DFT (r2SCAN) predicts that the strontium tin phosphide Sr4SnP in P4/mmm, no. 123 has a Drude plasma energy ħΩ_p of 1.06 eV, an rms Fermi velocity ⟨v_F²⟩^(1/2) of 2.88 ×10⁵ m/s, a product of electrical resistivity ρ and carrier mean free path λ of 130 ×10⁻¹⁶ Ω m², a lowest free-carrier plasma energy of 1.01 eV, an ω_p,max of 1.08 eV and a figure of merit ρλ along the optimal transport axis of 125 ×10⁻¹⁶ Ω m².